DFT results

Cs4BaBr6 (R-3c), [11-20] axis strained by +3.6%, remaining dimensions unchanged by DFT (r2SCAN) (remark: doubtful) → hole effective mass (harmonic mean over directions) 2.378 m₀
In2GaAl5N8 (P3m1), ε_biax = -1.6% in the (0001) plane by DFT (PBE) → hole effective mass (harmonic mean over directions) 0.759 m₀, elastic strain energy 7.261 meV/atom, mean in-plane stress σ_∥ (positive = tensile) -6.053 GPa
Li3PO4 (Pnma) by DFT-LDA (remark: doubtful) → hole effective mass (harmonic mean over directions) 4.015 m₀
Cs2LiVS4 (Fddd), +1.2% [010] uniaxial strain by GLLB-SC → hole effective mass (harmonic mean over directions) 2.647 m₀
In2Ga2SiO8 (C2/m) by DFT (PBEsol) → hole effective mass (harmonic mean over directions) 3.734 m₀
half-Heusler TaFeSb, +1.5% [110] uniaxial strain by LDA+SOC (remark: doubtful) → hole effective mass (harmonic mean over directions) 0.991 m₀
PbCl2-type CaF2, -2% [010] uniaxial strain by PBEsol+D3(BJ) → hole effective mass (harmonic mean over directions) 2.198 m₀
PbCdSe2 (R3m) by GLLB-SC → hole effective mass (harmonic mean over directions) 0.706 m₀
tetragonal LiInO2, ε_biax = -1.5% in the (001) plane by DFT (PBEsol) → hole effective mass (harmonic mean over directions) 0.921 m₀, elastic strain energy 3.607 meV/atom, mean in-plane stress σ_∥ (positive = tensile) -3.470 GPa
Y2GeSiO7 (Cm), +3% uniaxial strain along [001], other dimensions held by DFT (r2SCAN) (remark: doubtful) → hole effective mass (harmonic mean over directions) 3.513 m₀
InAl3O6 (Cm) by PW91 → hole effective mass (harmonic mean over directions) 2.916 m₀
HfZrGe2O8 (I-4), ε_biax = -3% in the (001) plane by DFT (PBEsol) → hole effective mass (harmonic mean over directions) 1.418 m₀, elastic strain energy 29.32 meV/atom, mean in-plane stress σ_∥ (positive = tensile) -15.46 GPa